Formula; Theory; Remark; Barrier height ΦBn [eV]; Barrier height ΦBp [eV]
cubic Cu3Au (111) on trigonal platinum disulfide (0001); r2SCAN+rVV10 with HSE06 band edges; this method failed a lab check: a barrier's change between two metals on one substrate; 0.53; 0.67
bcc radium (100) on ferroelectric orthorhombic zirconia (100); r2SCAN+rVV10 with HSE06 band edges; this method failed a lab check: a barrier's change between two metals on one substrate; 0.64; 4.86